* amorphous In-Ga mixed oxide with a molar In-to-Ga ratio of 1:5, Ga atom (bonded to 4 O; to 5 O without the defect; 3.65 Å from the defect) at interstitial H (charge -1; as a hydroxyl; nearest metals Ga at 2.4 Å, Ga at 2.6 Å, Ga at 2.7 Å, Ga at 2.7 Å and Ga at 2.8 Å): HSE06 on r2SCAN geometries (remark: such values missed their lab check; a learned potential made the glass; metals trap two of the electrons, and in HSE06 such forms are almost never as stable as charge +1) ⁷¹Ga quadrupole coupling constant (C_Q) -19.5 MHz
* amorphous Ga-Zn mixed oxide with a molar Ga-to-Zn ratio of 1:1, Ga atom (bonded to 5 O at 1.89 to 2.07 Å), sample 8, generated by quenching, no defect introduced: r2SCAN (remark: such values missed their lab check; a learned potential made the glass) ⁷¹Ga quadrupole coupling constant (C_Q) 7.3 MHz, asymmetry parameter of the nuclear quadrupole interaction 0.15
* amorphous In-Ga-Zn-O (In:Ga:Zn = 1:4:1), Ga atom (bonded to 4 O; 3.56 Å from the defect) at an O vacancy (charge +2; the missing O was bonded to 3 Ga; nearest metals Ga at 2.4 Å, Ga at 2.8 Å, Ga at 2.9 Å, Ga at 3.2 Å and Ga at 3.3 Å): r2SCAN (remark: such values missed their lab check; a learned potential made the glass; includes a lasting rearrangement of the glass; the sign means little, as η is near 1) ⁷¹Ga quadrupole coupling constant (C_Q) -19.9 MHz, asymmetry parameter of the nuclear quadrupole interaction 1
* amorphous In-Ga oxide (In:Ga = 3:1), Ga atom (bonded to 5 O; to 4 O without the defect; 3.78 Å from the defect) at an O vacancy (charge 0; the missing O was bonded to 3 In and 1 Ga; nearest metals In at 1.5 Å, In at 2.4 Å, Ga at 2.5 Å, In at 2.6 Å and In at 2.8 Å): HSE06 on r2SCAN geometries (remark: such values missed their lab check; a learned potential made the glass; it may ionize in a larger cell; includes a lasting rearrangement of the glass) ⁷¹Ga quadrupole coupling constant (C_Q) 21.7 MHz
* amorphous In-Ga-Zn-O (In:Ga:Zn = 2:1:2), Ga atom (bonded to 4 O; 3.76 Å from the defect) at interstitial H (charge +1; as a hydroxyl; nearest metals In at 2.5 Å, In at 2.5 Å, In at 2.7 Å, Zn at 3.0 Å and In at 3.3 Å): HSE06 on r2SCAN geometries (remark: such values missed their lab check; a learned potential made the glass) ⁷¹Ga quadrupole coupling constant (C_Q) -11.0 MHz
* amorphous In-Ga mixed oxide with a molar In-to-Ga ratio of 1:2, Ga atom (bonded to 5 O at 1.86 to 2.06 Å) (the lower in coupling of 2 such), sample 8, generated by quenching, no defect introduced: HSE06 on r2SCAN geometries (remark: such values missed their lab check; a learned potential made the glass) ⁷¹Ga quadrupole coupling constant (C_Q) -15.2 MHz
* amorphous In-Ga-Zn-O (In:Ga:Zn = 3:2:1), Ga atom (bonded to 4 O at 1.81 to 1.91 Å), sample 3, generated by quenching, no defect introduced: HSE06 on r2SCAN geometries (remark: such values missed their lab check; a learned potential made the glass) ⁷¹Ga quadrupole coupling constant (C_Q) 22.6 MHz
* amorphous Ga-Zn oxide (Ga:Zn = 5:1), Ga atom (bonded to 4 O; 3.25 Å from the defect) at interstitial H (charge -1; as a hydroxyl; nearest metals Ga at 2.5 Å, Ga at 2.5 Å, Ga at 2.5 Å, Zn at 2.6 Å and Ga at 3.2 Å): LAK on r2SCAN geometries (remark: such values missed their lab check; a learned potential made the glass; metals trap two of the electrons) ⁷¹Ga quadrupole coupling constant (C_Q) -18.8 MHz
* amorphous Ga-Zn oxide (Ga:Zn = 2:1), Ga atom (bonded to 4 O; 3.65 Å from the defect) at an O vacancy (charge 0; the missing O was bonded to 2 Ga and 1 Zn; nearest metals Zn at 1.5 Å, Ga at 1.6 Å, Ga at 1.8 Å, Ga at 3.1 Å and Ga at 3.3 Å): LAK on r2SCAN geometries (remark: such values missed their lab check; a learned potential made the glass) ⁷¹Ga quadrupole coupling constant (C_Q) 15.3 MHz
* amorphous In-Ga-Zn oxide (In:Ga:Zn = 5:1:6), Ga atom (bonded to 4 O; 1.76 Å from the defect) at an O vacancy (charge +2; the missing O was bonded to 2 In and 1 Ga; nearest metals Ga at 1.8 Å, In at 2.4 Å, In at 2.6 Å, Zn at 3.2 Å and In at 3.5 Å): LAK on r2SCAN geometries (remark: such values missed their lab check; a learned potential made the glass) ⁷¹Ga quadrupole coupling constant (C_Q) -14.6 MHz
* amorphous Ga-Zn mixed oxide with a molar Ga-to-Zn ratio of 1:5, Ga atom (with a share of the trapped electrons; neighbours O at 1.87, 1.88 and 1.94 Å; nearest metal Zn at 2.44 Å; 1.55 Å from the defect) at an O vacancy (charge 0; the missing O was bonded to 1 Ga and 3 Zn; nearest metals Ga at 1.5 Å, Zn at 1.6 Å, Zn at 2.7 Å, Zn at 2.8 Å and Zn at 3.1 Å): HSE06 on r2SCAN geometries (remark: such values missed their lab check; a learned potential made the glass) ⁷¹Ga quadrupole coupling constant (C_Q) -18.3 MHz, asymmetry parameter of the nuclear quadrupole interaction 0.77
* amorphous Ga-Zn oxide (Ga:Zn = 1:2), Ga atom (bonded to 4 O; 3.58 Å from the defect) at interstitial H (charge -1; as a hydroxyl; nearest metals Ga at 2.5 Å, Zn at 2.6 Å, Zn at 2.7 Å, Zn at 2.8 Å and Ga at 2.8 Å): HSE06 on r2SCAN geometries (remark: such values missed their lab check; a learned potential made the glass; metals trap two of the electrons, and in HSE06 such forms are almost never as stable as charge +1) ⁷¹Ga quadrupole coupling constant (C_Q) 13.5 MHz
* amorphous In-Ga mixed oxide with a molar In-to-Ga ratio of 2:1, Ga atom (bonded to 4 O; 3.39 Å from the defect) at an O vacancy (charge +2; the missing O was bonded to 2 In and 2 Ga; nearest metals In at 1.8 Å, Ga at 2.1 Å, In at 2.2 Å, Ga at 2.6 Å and Ga at 3.4 Å): r2SCAN (remark: such values missed their lab check; a learned potential made the glass; includes a lasting rearrangement of the glass) ⁷¹Ga quadrupole coupling constant (C_Q) 19.8 MHz, asymmetry parameter of the nuclear quadrupole interaction 0.75
* amorphous In-Ga-Zn-O (In:Ga:Zn = 1:2:1), Ga atom (bonded to 4 O; 3.82 Å from the defect) at an O vacancy (charge +2; the missing O was bonded to 2 In and 1 Ga; nearest metals Ga at 2.4 Å, In at 2.4 Å, In at 2.4 Å, Zn at 3.0 Å and In at 3.6 Å): r2SCAN (remark: such values missed their lab check; a learned potential made the glass) ⁷¹Ga quadrupole coupling constant (C_Q) 11.9 MHz, asymmetry parameter of the nuclear quadrupole interaction 0.56
* amorphous InGaZnO4 quenched at 3 K/ps, Ga atom (bonded to 4 O at 1.81 to 1.88 Å) (the 2nd highest in coupling of 3 such), sample 6, generated by quenching, no defect introduced: r2SCAN (remark: such values missed their lab check; a learned potential made the glass) ⁷¹Ga quadrupole coupling constant (C_Q) -11.8 MHz, asymmetry parameter of the nuclear quadrupole interaction 0.67
* amorphous In-Ga-Zn oxide (In:Ga:Zn = 1:1:2), Ga atom (neighbours O at 1.83, 1.84 and 1.84 Å; H at 1.63 Å; nearest metal Zn at 3.10 Å; 1.63 Å from the defect) at an O vacancy holding one H (charge +1; as H on metal; the missing O was bonded to 2 Ga and 1 Zn; nearest metals Ga at 1.8 Å, Zn at 2.2 Å, Ga at 2.9 Å, Zn at 3.1 Å and Zn at 3.2 Å): LAK on r2SCAN geometries (remark: such values missed their lab check; a learned potential made the glass; includes a lasting rearrangement of the glass) ⁷¹Ga quadrupole coupling constant (C_Q) 6.3 MHz, asymmetry parameter of the nuclear quadrupole interaction 0.20
* amorphous In-Ga-Zn oxide (In:Ga:Zn = 2:1:1), Ga atom (bonded to 4 O; 3.69 Å from the defect) at an O vacancy with one H 2.3 Å away (charge -1; as H on metal; the missing O was bonded to 1 In, 1 Ga and 1 Zn; the metals nearest to the vacant site are Ga at 1.6 Å, In at 1.8 Å, Zn at 2.6 Å, Zn at 2.9 Å and Ga at 3.4 Å): LAK on r2SCAN geometries (remark: such values missed their lab check; a learned potential made the glass; metals trap two of the electrons, and in HSE06 such forms are almost never as stable as charge +1) ⁷¹Ga quadrupole coupling constant (C_Q) 23.0 MHz
* Ga2O3 in the amorphous state, Ga atom (bonded to 4 O; 3.58 Å from the defect) at an O vacancy (charge +2; the missing O was bonded to 2 Ga; nearest metals Ga at 2.5 Å, Ga at 2.9 Å, Ga at 3.2 Å, Ga at 3.4 Å and Ga at 3.6 Å): HSE06 on r2SCAN geometries (remark: such values missed their lab check; a learned potential made the glass; includes a lasting rearrangement of the glass) ⁷¹Ga quadrupole coupling constant (C_Q) -17.6 MHz
* amorphous In-Ga-Zn-O (In:Ga:Zn = 2:3:1), Ga atom (neighbours O at 1.81, 1.83, 1.83 and 1.84 Å; nearest metal In at 2.94 Å; 3.94 Å from the defect) at an O vacancy (charge +2; the missing O was bonded to 1 In and 2 Ga; nearest metals Ga at 2.2 Å, In at 2.2 Å, Ga at 2.8 Å, Zn at 3.0 Å and In at 3.1 Å): HSE06 on r2SCAN geometries (remark: such values missed their lab check; a learned potential made the glass) ⁷¹Ga quadrupole coupling constant (C_Q) -15.9 MHz, asymmetry parameter of the nuclear quadrupole interaction 0.52
* amorphous In-Ga-Zn-O (In:Ga:Zn = 1:3:6), Ga atom (with a share of the trapped electrons; neighbours O at 1.86, 1.87 and 1.88 Å; nearest metal Zn at 2.58 Å; 1.71 Å from the defect) at an O vacancy with one H 2.9 Å away (charge -1; as H on metal; the missing O was bonded to 1 Ga and 3 Zn; the metals nearest to the vacant site are Zn at 1.7 Å, Ga at 1.7 Å, Zn at 1.7 Å, Zn at 2.6 Å and Zn at 2.9 Å): HSE06 on r2SCAN geometries (remark: such values missed their lab check; a learned potential made the glass; metals trap two of the electrons, and in HSE06 such forms are almost never as stable as charge +1) ⁷¹Ga quadrupole coupling constant (C_Q) -8.3 MHz, asymmetry parameter of the nuclear quadrupole interaction 0.50
* amorphous In-Ga mixed oxide with a molar In-to-Ga ratio of 1:1, Ga atom (bonded to 5 O; 3.38 Å from the defect) at interstitial H (charge -1; as H on metal; nearest metals Ga at 1.5 Å, In at 2.3 Å, Ga at 3.2 Å, In at 3.3 Å and Ga at 3.3 Å): HSE06 on r2SCAN geometries (remark: such values missed their lab check; a learned potential made the glass; usually not the lowest form at this charge; the sign means little, as η is near 1) ⁷¹Ga quadrupole coupling constant (C_Q) -15.3 MHz